Computed values

| Crystal | Symmetry | Method | Calculated energy gap [eV] |
|---|---|---|---|
| CrTi3O3N3 | R3 | DFT (r2SCAN) | 1.43 |